DFT results

We ran r2SCAN on Ca3PtZn2 (space group Pnma) and found that its net magnetization is 0.0 Bohr magnetons per atom.
When YRu$_{2}$Si$_{2}$ (space group No. 139) is calculated with r2SCAN, the bulk modulus is 160 GPa.
We ran RPBE on the antiperovskite Pr$_{3}$InN(100) surface (remark: on the Pr2N side of (100), next to Pr) and found that its RPBE energy of N$_{2}$ fragments coadsorbed on neighboring sites is -1.93 eV.
When the 9R-BaRuO$_{3}$(10$\bar{1}$1) surface is calculated with RPBE, the ΔE_H (RPBE) is -0.62 eV, the CH$_{3}$ adsorption energy (RPBE) is 0.45 eV and the RPBE-calculated ΔE$_{ads}$(H) − ΔE$_{ads}$(CH$_{3}$) is -1.06 eV.
We ran r2SCAN on YTl$_{2}$ (space group No. 65) and found that its bulk modulus is 56 GPa.
We ran r2SCAN on MoGeAs (space group C2/m) and found that its formation energy is -0.2 eV/atom.
When B1 LaTe is calculated with r2SCAN, the volumetric mass density is 6.46 g/cm³, the energy above the convex hull of competing phases is -105 meV per atom, the cohesive energy is 4.94 eV/atom and the electronic DOS g(E$_{F}$) is 0.71 per eV per atom. Experiment gives LaTe (Fm-3m) a density of 6.68 g/cm³ (cubic, theoretical density).
We ran derived from a search for surface states (r2SCAN) on RaSrTi$_{2}$O$_{6}$ (space group No. 123) (remark: may differ on a face or cut of like energy) and found that its surface-to-bulk band gap ratio (semilocal DFT) is 88 %.
We ran r2SCAN on the Pr$_{2}$Co$_{14}$Al$_{3}$(11$\bar{2}$3) surface (space group No. 166) and found that its surface energy per unit area is 1.7 J/m^2.
When CaAl2Si2-type BaCd$_{2}$As$_{2}$ is calculated with r2SCAN+rVV10, the V/N is 27 A^3/atom.
We ran r2SCAN on FePt5 (space group Cmmm) and found that its lowest antisite pair formation energy is 0.52 eV.
We ran the study of doping limits (r2SCAN, against HSE06's band edges) on AgCd2GaS4 (space group Pmn21) and found that its n-type pinning energy below the CBM is 0.24 eV and its p-type doping limit relative to the valence band maximum is 0.70 eV.
We ran r2SCAN on Nb$_{7}$Rh$_{6}$ (space group No. 166) and found that its bulk modulus is 234 GPa.
We ran r2SCAN+rVV10 on As$_{2}$Te$_{2}$Se (space group No. 166) and found that its exfoliation energy per unit area is 20.5 meV Å⁻², its isolated-layer ionization energy IE (work function if metallic) is 5.036 eV, its areal magnetization of an isolated monolayer is 0 μB per nm², its theoretical offset of the lowest direct gap above the band gap E$_{g}$ in a free-standing single layer is 0.06 eV and its theoretical bulk-to-monolayer band-gap widening is 0.37 eV.
When Li$_{2}$BaTe$_{2}$ (space group No. 139) is calculated with r2SCAN, the V/N is 29 A^3/atom.
When Sr$_{4}$InO$_{5}$ (space group No. 79) is calculated with r2SCAN, the net magnetization is 0.0 Bohr magnetons per atom.
We ran r2SCAN+rVV10 on Rb$_{2}$TeCl$_{4}$ (space group No. 123) and found that its theoretical E$_{g}$ is 1.6 eV.
When double perovskite Sr$_{2}$YSbO$_{6}$ is calculated with r2SCAN+rVV10, the theoretical E$_{g}$ is 4.8 eV.
We ran derived from HSE06, and from the study of self-trapping (r2SCAN, with the carrier's self-interaction removed), with any spin-orbit correction on Al$_{11}$O$_{15}$N (space group No. 1) and found that its theoretical conduction band minimum relative to the small hole polaron level, with any spin-orbit correction to E$_{g}$ is 3.35 eV.
When Pt7Sn8MoS8 (space group P1) is calculated with HSE06, the theoretical E$_{g}$ is 0.7 eV.
We ran r2SCAN on ordered Hf$_{0.75}$Ti$_{0.25}$O$_{2}$ (space group No. 121) and found that its net magnetization is 0.0 Bohr magnetons per atom.
We ran r2SCAN+U on Li5Mn6O12 (space group P1) and found that its volumetric mass density is 4.20 g/cm³ and its energy above the convex hull of competing phases is 38 meV per atom.
We ran r2SCAN on Mg2Pd5Sn (space group Pbam) and found that its volumetric mass density is 9.19 g/cm³, its energy above the convex hull of competing phases is -61 meV per atom, its cohesive energy is 4.07 eV/atom and its electronic DOS g(E$_{F}$) is 0.20 per eV per atom.
We ran HSE06 on Ba$_{4}$Zr$_{3}$TiO$_{12}$ (space group No. 123) and found that its theoretical electronic band gap E$_{g}$ with SOC included is 3.32 eV.
When Ti$_{3}$SnO$_{8}$ (space group No. 10) is calculated with HSE06, the V/N is 11 A^3/atom.
When ScTeSe (space group Cmcm) is calculated with r2SCAN+rVV10, the lowest antisite pair formation energy is 2.90 eV.
When Mn$_{3}$Ni$_{2}$RhP$_{3}$ (space group No. 38) is calculated with r2SCAN, the theoretical E$_{g}$ is 0.0 eV.
We ran r2SCAN on a neutral V$_\text{Ag}$ center in kesterite Ag$_{2}$ZnSnS$_{4}$ and found that its net magnetic moment of the vacancy supercell relative to the pristine supercell is 0.00 μ_B.
We ran r2SCAN on Mn4GeP (space group Pnma) and found that its formation energy is -0.4 eV/atom.
When BaCa$_{7}$Nb$_{16}$O$_{32}$ (space group No. 8) is calculated with r2SCANh, the theoretical E$_{g}$ is 2.0 eV.
When BiGeTe$_{3}$ (space group No. 148) is calculated with rev-vdW-DF2, the volumetric mass density is 6.55 g/cm³ and the energy above the convex hull of competing phases is 10 meV per atom.
We ran a hydrogen-like model (on r2SCAN+rVV10's band mass) on a Ge$_\text{Ga}$ center in CuAu-ordered GaSb$_{0.5}$As$_{0.5}$ (space group No. 115) (remark: a hydrogen-like estimate) and found that its E$_{C}$ − E$_{D}$ (HSE06) is 0.00 eV and its ionisation energy of the defect's deepest level with respect to the nearer band edge (HSE06) is 0.00 eV.